First-principles data

Formula & Symmetry & Case & Functional & Remark & Result \\
\hline
Cu8Zn4Sn4SeS15 & Cm & - & rSCAN & doubtful & computed largest E$_{g}$ near the Fermi energy 0.478 eV \\
MnPdO$_{4}$ & - & Cl-on-O substitution (next to 2 Mn and 1 Pd) in a sheet, 1/24 substitution & r²SCAN & not the ground state & computed largest E$_{g}$ near the Fermi energy 1.297 eV; computed electronic gap between occupied and empty levels 0.181 eV \\
Na$_{4}$BrI$_{3}$ & Pm-3m & - & DD-RSH-CAM & - & computed largest E$_{g}$ near the Fermi energy 6.021 eV; computed electronic gap between occupied and empty levels 6.021 eV \\
Ag$_{3}$VSe$_{4}$ & Pmn2$_{1}$ & - & r²SCAN & - & computed largest E$_{g}$ near the Fermi energy 0.577 eV; computed electronic gap between occupied and empty levels 0.577 eV \\
Zr3SiO8 & I-42m & N substituting for O (4-fold site), 1 in 32 & PBE0 & doubtful & computed largest E$_{g}$ near the Fermi energy 2.933 eV \\
Na$_{2}$LaSbTe$_{4}$ & P2/m & neutral La antisite on the Sb site, 32 atoms per supercell & HSE06 & - & computed largest E$_{g}$ near the Fermi energy 1.871 eV; computed electronic gap between occupied and empty levels 1.871 eV \\
Cs$_{3}$Li$_{2}$Br$_{5}$ & Cm & I-on-Br substitution (3-fold site), 1/15 substitution & evGW0@PBEsol & - & computed largest E$_{g}$ near the Fermi energy 6.143 eV; computed electronic gap between occupied and empty levels 6.143 eV \\
Ca$_{4}$Sb$_{2}$S & I-42d & neutral Ca vacancy defect, 28 atoms per supercell & PBEsol & doubtful & computed largest E$_{g}$ near the Fermi energy 0.964 eV \\
CaY$_{2}$ZrO$_{6}$ & R3 & Ti-on-Y substitution (site 2 of 2), 1/8 substitution & MGGAC & - & computed largest E$_{g}$ near the Fermi energy 3.342 eV; computed electronic gap between occupied and empty levels 0.960 eV \\
Sr$_{6}$GeO$_{8}$ & Fm-3m & In-on-Sr substitution, dopant: In, 16.7% & PBEsol & - & computed largest E$_{g}$ near the Fermi energy 1.063 eV; computed electronic gap between occupied and empty levels 0.000 eV \\
NaBaHgBi & F-43m & neutral Na antisite on the Hg site, 32 atoms per supercell & AM05 & doubtful & computed largest E$_{g}$ near the Fermi energy 0.618 eV \\
B$_{3}$P$_{2}$As & P3m1 & neutral P vacancy defect (site 1 of 2), 24 atoms per supercell & evGW0@r2SCAN & doubtful: the cell, or its vacuum, may be too small for this result & computed largest E$_{g}$ near the Fermi energy 1.532 eV; computed electronic gap between occupied and empty levels 1.532 eV \\
KH$_{4}$F$_{5}$ & I4$_{1}$/a & - & HSE06 & - & computed largest E$_{g}$ near the Fermi energy 9.800 eV; computed electronic gap between occupied and empty levels 9.800 eV \\
RaSrBr4 & R-3m & - & HSE06 & - & computed largest E$_{g}$ near the Fermi energy 5.242 eV; computed electronic gap between occupied and empty levels 5.242 eV \\
Pb7S4Se3 & C2/m & - & r²SCAN & - & computed largest E$_{g}$ near the Fermi energy 0.666 eV; computed electronic gap between occupied and empty levels 0.666 eV \\
AuSnAs & P1 & - & B3PW91 & doubtful & computed largest E$_{g}$ near the Fermi energy 0.825 eV; computed electronic gap between occupied and empty levels 0.825 eV \\